rev-vdW-DF2 gives a 4-atom Nb cluster on bare Si(100), with buckled dimers (p(2×2)) (lowest form found, unreacted with the surface) (remark: the same calculation in r2SCAN+rVV10 missed its lab check; an atom lies within the surface; may include a change of the surface itself; rests on an intact structure that is metastable against reacting with the surface; a cluster fell apart in this method; the flat form isn't level) a splitting energy into 2-atom + 2-atom adsorbed clusters of 2.28 eV.